Calculated properties

amorphous gallium zinc oxide with an atomic Ga:Zn ratio of 5:1, O atom (bonded to 3 Ga; 2.31 Å from the defect) at an O vacancy (charge +2; the missing O was bonded to 4 Ga; nearest metals Ga at 1.9 Å, Ga at 2.1 Å, Ga at 2.2 Å, Ga at 2.4 Å and Ga at 3.6 Å) by HSE06 on r²SCAN geometries (remark: such values missed their lab check; a learned potential made the glass) -> electric quadrupole coupling constant C_Q of the O-17 nucleus 6.60 MHz
a-InGaZnO4 model prepared by cooling at 270 K/ps, O atom (bonded to 4 In; 3.25 Å from the defect) at an O vacancy holding two H (charge +2; as one H on metal and a hydroxyl; the missing O was bonded to 2 In and 2 Zn; nearest metals Zn at 1.7 Å, Zn at 1.9 Å, In at 2.9 Å, In at 3.4 Å and Ga at 3.5 Å) by DFT (r2SCAN) (remark: such values missed their lab check; a learned potential made the glass; includes a lasting rearrangement of the glass) -> electric quadrupole coupling constant C_Q of the O-17 nucleus -3.78 MHz, electric-field-gradient (EFG) asymmetry η 0.64
amorphous 2:1:1 indium-gallium-zinc oxide, O atom (bonded to 3 In and 1 Zn; to 2 In and 1 Zn without the defect; 3.75 Å from the defect) at an O vacancy holding one H (charge -1; as H on metal; the missing O was bonded to 1 Ga and 2 Zn; nearest metals Zn at 1.6 Å, Ga at 1.6 Å, Zn at 2.2 Å, Zn at 2.6 Å and In at 3.3 Å) by DFT (r2SCAN) (remark: such values missed their lab check; a learned potential made the glass; the structure isn't a minimum in HSE06; it may ionize in a larger cell; metals trap two of the electrons, and in HSE06 such forms are almost never as stable as charge +1) -> electric quadrupole coupling constant C_Q of the O-17 nucleus -0.81 MHz, electric-field-gradient (EFG) asymmetry η 0.29
amorphous indium zinc oxide with an atomic In:Zn ratio of 1:5, O atom (bonded to 1 In and 3 Zn; 3.64 Å from the defect) at an O vacancy (charge +2; the missing O was bonded to 3 In; nearest metals In at 2.1 Å, In at 2.3 Å, In at 2.9 Å, Zn at 2.9 Å and Zn at 3.1 Å) by HSE06 on r²SCAN geometries (remark: such values missed their lab check; a learned potential made the glass; includes a lasting rearrangement of the glass) -> electric quadrupole coupling constant C_Q of the O-17 nucleus -2.04 MHz
amorphous 2:2:1 indium-gallium-zinc oxide, O atom (bonded to 4 In; to 3 In without the defect; 2.91 Å from the defect) at interstitial H (charge -1; as H on metal; nearest metals In at 1.9 Å, In at 1.9 Å, Zn at 3.0 Å, Ga at 3.3 Å and In at 3.4 Å) by HSE06 on r²SCAN geometries (remark: such values missed their lab check; a learned potential made the glass; usually not the lowest form at this charge) -> electric quadrupole coupling constant C_Q of the O-17 nucleus 4.03 MHz
amorphous In-Ga-Zn oxide (In:Ga:Zn = 1:3:2), O atom (bonded to 2 Ga and 1 Zn; 3.85 Å from the defect) at an O vacancy holding one H (charge +1; as H on metal; the missing O was bonded to 1 In, 1 Ga and 1 Zn; nearest metals Zn at 1.8 Å, In at 2.2 Å, Ga at 2.7 Å, Zn at 3.3 Å and Zn at 3.7 Å) by DFT (r2SCAN) (remark: such values missed their lab check; a learned potential made the glass) -> electric quadrupole coupling constant C_Q of the O-17 nucleus 3.99 MHz, electric-field-gradient (EFG) asymmetry η 0.67
Ga2O3 in the amorphous phase, O atom (bonded to 4 Ga; 2.85 Å from the defect) at an O vacancy (charge 0; the missing O was bonded to 3 Ga; nearest metals Ga at 1.5 Å, Ga at 1.7 Å, Ga at 2.0 Å, Ga at 2.8 Å and Ga at 3.1 Å) by HSE06 on r²SCAN geometries (remark: such values missed their lab check; a learned potential made the glass) -> electric quadrupole coupling constant C_Q of the O-17 nucleus 3.14 MHz
amorphous 5:1:6 indium-gallium-zinc oxide, O atom (bonded to 2 In and 2 Zn; 3.48 Å from the defect) at an O vacancy holding two H (charge 0; as two H on metals; the missing O was bonded to 1 In, 1 Ga and 1 Zn; nearest metals Zn at 1.9 Å, Ga at 1.9 Å, In at 2.3 Å, Zn at 3.4 Å and Zn at 3.5 Å) by HSE06 on r²SCAN geometries (remark: such values missed their lab check; a learned potential made the glass) -> electric quadrupole coupling constant C_Q of the O-17 nucleus 2.54 MHz
amorphous indium zinc oxide with an atomic In:Zn ratio of 1:3, O atom (bonded to 2 In and 2 Zn; 2.82 Å from the defect) at an O vacancy holding one H (charge +1; as H on metal; the missing O was bonded to 1 In and 3 Zn; nearest metals Zn at 1.9 Å, Zn at 1.9 Å, Zn at 2.5 Å, In at 2.7 Å and In at 3.3 Å) by DFT (r2SCAN) (remark: such values missed their lab check; a learned potential made the glass; the structure isn't a minimum in HSE06) -> electric quadrupole coupling constant C_Q of the O-17 nucleus 3.29 MHz, electric-field-gradient (EFG) asymmetry η 0.71
amorphous indium zinc oxide with an atomic In:Zn ratio of 1:1, O atom (bonded to 4 In; 3.14 Å from the defect) at interstitial H (charge -1; as a hydroxyl; nearest metals Zn at 2.7 Å, In at 2.7 Å, In at 2.8 Å, Zn at 2.8 Å and In at 3.0 Å) by HSE06 on r²SCAN geometries (remark: such values missed their lab check; a learned potential made the glass; it may ionize in a larger cell; metals trap two of the electrons, and in HSE06 such forms are almost never as stable as charge +1; includes a lasting rearrangement of the glass) -> electric quadrupole coupling constant C_Q of the O-17 nucleus -1.03 MHz
amorphous 1:2:1 indium-gallium-zinc oxide, O atom (bonded to 2 In and 1 Ga; 2.54 Å from the defect) at an O vacancy holding one H (charge -1; as H on metal; the missing O was bonded to 3 Ga; nearest metals Ga at 1.4 Å, Zn at 2.0 Å, Ga at 2.3 Å, Zn at 3.0 Å and Ga at 3.2 Å) by DFT (r2SCAN) (remark: such values missed their lab check; a learned potential made the glass; metals trap two of the electrons, and in HSE06 such forms are almost never as stable as charge +1) -> electric quadrupole coupling constant C_Q of the O-17 nucleus 5.37 MHz, electric-field-gradient (EFG) asymmetry η 0.56
amorphous Ga-Zn oxide (Ga:Zn = 1:1), O atom (bonded to 1 Ga and 2 Zn at 1.85 to 1.94 Å), defect-free, quenched sample 2 by HSE06 on r²SCAN geometries (remark: such values missed their lab check; a learned potential made the glass) -> electric quadrupole coupling constant C_Q of the O-17 nucleus 5.31 MHz
amorphous In-Ga-Zn oxide (In:Ga:Zn = 4:2:3), O atom (bonded to 2 In and 1 Ga; to 2 In, 1 Ga and 1 Zn without the defect; 2.77 Å from the defect) at an O vacancy holding one H (charge -1; as H on metal; the missing O was bonded to 1 In, 1 Ga and 2 Zn; nearest metals Ga at 1.7 Å, Zn at 2.1 Å, In at 2.5 Å, Zn at 2.9 Å and Zn at 3.5 Å) by DFT (r2SCAN) (remark: such values missed their lab check; a learned potential made the glass; it may ionize in a larger cell; metals trap two of the electrons, and in HSE06 such forms are almost never as stable as charge +1) -> electric quadrupole coupling constant C_Q of the O-17 nucleus 5.42 MHz, electric-field-gradient (EFG) asymmetry η 0.45
amorphous 3:1:2 indium-gallium-zinc oxide, O atom (bonded to 1 In, 1 Ga and 1 Zn; 2.93 Å from the defect) at an O vacancy (charge 0; the missing O was bonded to 1 In and 3 Zn; nearest metals In at 1.7 Å, Zn at 2.0 Å, Zn at 2.3 Å, Zn at 2.5 Å and Zn at 3.4 Å) by HSE06 on r²SCAN geometries (remark: such values missed their lab check; a learned potential made the glass; it may ionize in a larger cell) -> electric quadrupole coupling constant C_Q of the O-17 nucleus 5.80 MHz
amorphous 10:1:1 indium-gallium-zinc oxide, O atom (bonded to 3 In at 2.06 to 2.11 Å) (the higher in coupling of 2 such), defect-free, quenched sample 1 by DFT (r2SCAN) (remark: such values missed their lab check; a learned potential made the glass) -> electric quadrupole coupling constant C_Q of the O-17 nucleus 6.01 MHz, electric-field-gradient (EFG) asymmetry η 0.11
amorphous 5:1:3 indium-gallium-zinc oxide, O atom (bonded to 4 In; 3.46 Å from the defect) at an O vacancy (charge 0; the missing O was bonded to 2 In, 1 Ga and 1 Zn; nearest metals Ga at 1.8 Å, In at 2.1 Å, In at 2.1 Å, Zn at 2.5 Å and Ga at 3.5 Å) by LAK on r²SCAN geometries (remark: such values missed their lab check; a learned potential made the glass) -> electric quadrupole coupling constant C_Q of the O-17 nucleus -2.17 MHz